Simulation summary

| Formula | Space group | Case | Theory | Remark | E_f [eV] |
|---|---|---|---|---|---|
| triclinic Al5InP2Sb4 | P1 | neutral P on the Al site (site 5 of 5), pure-element reservoirs, 36-atom supercell | r²SCAN | - | 2.26 |
| monoclinic K3SiTe3 | C2/m | neutral Te-site vacancy (7-fold site), pure-element reservoirs, 28-atom supercell | r2SCAN+D3(BJ) | doubtful: it includes the strain energy of another functional's geometry | 2.35 |
| monoclinic Al3As3InP | Pm | neutral interstitial P, pure-element reservoirs, 32-atom supercell | r2SCAN+rVV10 | doubtful: it includes the strain energy of another functional's geometry | 3.07 |
| rhombohedral Al5As5GaP | R3 | neutral Al-site vacancy (site 3 of 3), pure-element reservoirs, 24-atom supercell | r²SCAN | - | 4.71 |
| CaZn4Si3 | P4/mmm | neutral Ca vacancy, 32-atom cell, from the pure elements | BEEF-vdW | doubtful: it includes the strain energy of another functional's geometry | 2.08 |
| orthorhombic Ta7W5 | Cmmm | neutral W on the Ta site (next to 8 Ta), W-rich limit, 24-atom supercell | HSE06 | doubtful: it includes the strain energy of another functional's geometry | -0.30 |
| tetragonal Al4NiRu3 | I4/mmm | neutral Al-site vacancy, pure-element reservoirs, 32-atom supercell | r²SCAN | - | 4.35 |
| tetragonal SbTi3 | I4/mmm | neutral interstitial O atom, Ti-rich limit, 36-atom supercell | PBEsol | - | -5.00 |
| rhombohedral AlLu3O6 | R-3 | neutral interstitial Lu, pure-element reservoirs, 40-atom supercell | r²SCAN | doubtful | 5.32 |
| rhombohedral Al2As4BGa | R3m | neutral Al on the As site (next to 1 Al and 3 B), pure-element reservoirs, 32-atom supercell | PBEsol | doubtful | 1.55 |
| monoclinic Mg2S3Se3Zn4 | Cm | neutral Zn-site vacancy (site 4 of 4), pure-element reservoirs, 24-atom supercell | PBEsol | - | 3.57 |
| tetragonal InPd4Sr2Zn3 | P-4m2 | neutral Sr-site vacancy, pure-element reservoirs, 30-atom supercell | OFR2 | doubtful: it includes the strain energy of another functional's geometry | 3.45 |
| orthorhombic Al3Ga2In3N8 | Cmm2 | neutral interstitial H atom, pure-element reservoirs, 32-atom supercell | mBEEF | doubtful: it includes the strain energy of another functional's geometry | 1.91 |
| tetragonal Au2PtY | I-4m2 | neutral Pt on the Y site, pure-element reservoirs, 36-atom supercell | r2SCAN+SOC | doubtful: it includes the strain energy of another functional's geometry | 3.46 |
| hexagonal N6NbTa4V | P-6 | neutral Ta-site vacancy (site 2 of 3), pure-element reservoirs, 36-atom supercell | r²SCAN | - | 5.13 |
| trigonal I3K2Rb | P-3m1 | neutral Rb-site vacancy, pure-element reservoirs, 24-atom supercell | LDA | - | 4.50 |